{"formula": "wurtzite gallium nitride", "case": "As–Zn complex (As_N–Zn_Ga), charge 0, spin 1/2, about Cs symmetry, nucleus: Ga with 3 N at 1.92 to 1.93 Å and 1 As at 2.29 Å, 2.29 Å from the atom with the most spin", "xc": "HSE06", "remark": "the isotropic part lacks core polarization", "Fermi contact term for ⁶⁹Ga [MHz]": -42.4, "⁶⁹Ga anisotropic hyperfine parameter b (A∥ = a + 2b) [MHz]": 3.48}
{"formula": "beta-Ga2O3", "sg": "C2/m", "case": "Re on Ga's site, charge +1, spin 3/2, on the Ga site with 6 O at a mean 2.00 Å, about Cs symmetry, nucleus: Ga with 6 O at 1.91 to 2.13 Å, 3.11 Å from the atom with the most spin, mean of 2 alike", "xc": "r²SCAN on HSE06 geometries", "remark": "the isotropic part lacks core polarization; in a test radical the isotropic part was over 25% off the all-electron value", "Fermi contact term for ⁶⁹Ga [MHz]": 58.1, "⁶⁹Ga anisotropic hyperfine parameter b (A∥ = a + 2b) [MHz]": 1.27}